Calculated properties

Ba2FeCu3Ga10 in Cm, at 2.5 GPa by GAM → mean density of states in a window of roughly ±0.4 eV centred on E_F 0.400 states/eV per atom